At the DFT (PBEsol) level, NaGeAs (space group P63mc) shows a formation energy of -0.26 eV/atom.
According to PET-MAD-S 1.6 (machine-learned potential), Y4Se3STe2 (space group C2) has a formation energy of -2.07 eV/atom.
At the DFT (PBEsol) level, orthorhombic BaSrZnAs₂ (space group Cmc2₁) shows a formation energy of -0.98 eV/atom.
At the DFT-LDA level, cubic TiAg₃Se₄ (space group P4̄3m) (remark: doubtful: it includes the strain energy of another functional's geometry) shows a formation energy of -0.34 eV/atom.
According to PET-OMat-S (machine-learned potential), cubic BaZn₄La (space group F4̄3m) has a formation energy of -0.18 eV/atom.
At the HSE06 hybrid DFT level, NiAs-type CoS shows a formation energy of -0.25 eV/atom. Experiment gives it a formation enthalpy of -19.8 kcal/mol, or -0.429 eV/atom (β, 298 K).
At the PET-OMAD-S+D3(BJ) (machine-learned potential) level, orthorhombic InGa₃Al₂N₆ (space group Pmm2) shows a formation energy of -0.84 eV/atom.
According to r2SCAN+D3(BJ)-ATM, BiScSb2S6 (space group R3m) has a formation energy of -0.81 eV/atom.
At the DFT (PBEsol) level, orthorhombic Ti₅AlMo₃Ni₃ (space group Cmm2) shows a formation energy of -0.30 eV/atom.
According to DFT (PBEsol), orthorhombic ordered MoSi₀.₅Ge₀.₅ (space group Cmmm) has a formation energy of 0.01 eV/atom.
At the LAK level, K2InScS4 (space group P-3m1) shows a formation energy of -1.64 eV/atom.
At the DFT (PBEsol) level, tetragonal HfTiN₂O (space group I4mm) shows a formation energy of -2.18 eV/atom.
According to WC, Ru3Pd3Ge2Si (space group Amm2) (remark: doubtful: it includes the strain energy of another functional's geometry) has a formation energy of -0.28 eV/atom.
According to r2SCAN meta-GGA, rhombohedral LiAgTa₂S₆ (space group R3) has a formation energy of -0.93 eV/atom.
According to r2SCAN meta-GGA, monoclinic Ta₂VFe₂Co (space group C2/m) (remark: doubtful) has a formation energy of -0.12 eV/atom.
At the MACE-MPA-0+D3(BJ) (machine-learned potential) level, KNaSr2Br6 (space group R3) shows a formation energy of -2.22 eV/atom.